germanium selenide in Cmcm, using the GeTe cell parameters | rVV10 | electronic DOS in a window of about ±0.2 eV centered on the Fermi energy 0.188 states/eV per atom | ⟨vF⟩ 4.793 10⁵ m/s
ScAsS in P4/nmm | vdW-DF3-opt2 | formation energy -1.50 eV/atom